r2SCAN+rVV10 predicts that pseudomorphic Nb on clean cubic TaN(100) (1 monolayer) (remark: depends on the slab's thickness, as the crystal is unstable; includes a change of the substrate itself; a soft, vacancy-free slab, unlike the real crystal) has a first-layer Bader charge per atom of 0.31 e and an unsigned Hirshfeld spin moment per atom in the outermost layer of 0.23 μ_B.